Simulation summary

Formula	Symmetry	Case	Method	Electron work function [eV]
Hf2Ag intermetallic	#139	(107) slab	DFT-r2SCAN	3.87